| Formula | System | Functional | Remark | Ti 2p3/2 BE (vs. EF, one-point calibration to experiment) [eV] |
|---|---|---|---|---|
| TiN(111), with a full layer of O in the places of the next N, and H on one O in three | surface Ti atom (bonded to 3 O, and to 2 O of the adsorbate; 0.8 Å above the adsorbate-free surface's top heavy atom) beside reacted O3 (split into O (on Ti) and O2 (on Ti)), coverage 1.08 per nm² | PBEsol ΔSCF on r2SCAN+rVV10 geometries | its lab check passed, but had no case like this; an idealized termination; its calibration, in a metal, may not carry over; other products may be lower | 455.88 |
| pristine C54 TiSi2(001) | surface Ti atom (bonded to 8 Si, and to N of the adsorbate; level with the adsorbate-free surface's top heavy atom) beside intact adsorbed N2H4, coverage 0.64 per nm² | RPBE ΔSCF on r2SCAN+rVV10 geometries | its lab check passed, but had no case like this; the thin slab distorts; the surface is metastable, as it has a lower form; its calibration, in a metal, may not carry over | 453.98 |